Simulation summary

crystal  case  functional  remark  result
α-cristobalite SiO2(101) with 4.9 single silanols per nm²  reaction Ga-O-H* + SiH3(NiPr2) → Ga-O-SiH3* + HNiPr2 (next cycle's ligand exchange; following O-H* + GaMe3 → O-GaMe2* + CH4 and then O-GaMe2* + H2O → O-GaMe(OH)* + CH4 and then O-GaMe(OH)* + H2O → O-Ga(OH)2* + CH4; the grafted Ga is bonded to one O and one OH of the surface), 1.63 nm² cell  HSE06-D3(BJ)//r²SCAN+rVV10  not checked against measurements; the reference surface relaxed to a lower form; the starting fragment isn't quite the equation's  adsorption energy prior to reaction (negative values indicate binding) -0.96 eV; net energy change from isolated reactants to isolated products -0.61 eV; energy change on going from infinitely separated reactants to surface-bound products, before any desorb -1.01 eV; energy required to desorb the gaseous product 0.40 eV
(2×1)-reconstructed Si(100) surface with each dimer atom capped by a single Br  etch step (*Si)2(*SiBr)SiBr + H2O(g) → (*Si)2SiBr(OH) + *SiHBr (H2O breaking the Si-Si dimer bond), cell area 1.18 nm²  rev-vdW-DF2//r²SCAN+rVV10  not checked against measurements  pre-reaction adsorption energy (negative = favorable) -0.27 eV
NH2/NH-terminated β-Si3N4(0001) (6.0 and 6.0 nm⁻², respectively)  reaction N-InMe(NH2)* + NH3 → N-In(NH2)2* + CH4 (co-reactant's ligand exchange; following N-H* + InMe3 → N-InMe2* + CH4 and then N-InMe2* + NH3 → N-InMe(NH2)* + CH4; the grafted In is bonded to one N and two NH2 of the surface), cell area 1.50 nm²  r²SCAN+rVV10  not checked against measurements  adsorption energy prior to reaction (negative values indicate binding) -0.41 eV; net energy change from isolated reactants to isolated products -0.48 eV; energy change on going from infinitely separated reactants to surface-bound products, before any desorb -0.65 eV; energy required to desorb the gaseous product 0.17 eV
Ge(110) surface covered with adsorbed hydrogen  reaction Si2Cl6(g) + H* → SiCl3* + SiHCl3(g) (exchange with a surface group; the two bonds swap partners) at a surface Ge atom, 1.36 nm² supercell  r²SCAN+rVV10  not checked against measurements  adsorption energy prior to reaction, negative for binding -0.36 eV; E(separated products) − E(separated reactants) -0.37 eV; reaction energy excluding product desorption (separated reactants to adsorbed products) -0.71 eV; ΔE_des of the gaseous product 0.34 eV